First-principles data

vacant O site in amorphous In–Ga oxide (In:Ga = 1:2), N = 180 atoms, sample 8 | HSE06 + transition-state theory with r2SCAN prefactors (remark: a learned potential made the glass; not checked against measurements; corrected for the glass's own relaxation; a lower path may be missing) | log₁₀(D / cm² s⁻¹) at 100 °C for E_F = E_CBM, including trapping at q = 0 -28.1 | log₁₀(D / cm² s⁻¹) at 200 °C for E_F = E_CBM, including trapping at q = 0 -22.2 | log₁₀(D / cm² s⁻¹) at 300 °C for E_F = E_CBM, including trapping at q = 0 -18.3 | log₁₀(D / cm² s⁻¹) at 400 °C for E_F = E_CBM, including trapping at q = 0 -15.5
interstitial H in amorphous InGaZnO4, 168-atom sample no. 3 | HSE06 (relaxed in HSE06) + transition-state theory with r2SCAN prefactors (remark: a learned potential made the glass; the activation energy is too high, to judge by measurements) | log10 D (cm²/s) at 100 °C, q = +1 -22.4 | log10 D (cm²/s) at 200 °C, q = +1 -17.9 | log10 D (cm²/s) at 300 °C, q = +1 -15.0 | log10 D (cm²/s) at 400 °C, q = +1 -13.0